r2SCAN+rVV10 gives rhombohedral Pb4Bi2S7 (R-3m, no. 166) an E_form of -0.57 eV per atom.